Calculated properties

thermal (plasma-free) ALD of Ni on Ni(111), Ni(CH2CHCH2)2 + CH3CH(CH3)OH chemistry, doses: 10 Pa for 2 s then 100 Pa for 10 s, with 5 s purges
functional: a mean-field microkinetic model on rev-vdW-DF2 (worse than guessing on published processes)
remark: this model missed its lab check; may miss an oxide, with no Hubbard U; the model has no sink for the precursor's carbon, so any that stays limits growth; no growth of Ni, with solid C favoured; that may be false, as this functional puts deposition too far uphill
net Ni atom uptake per ALD cycle at 100 °C: 0.00 atoms/nm²
net Ni atom uptake per ALD cycle at 200 °C: 0.085 atoms/nm²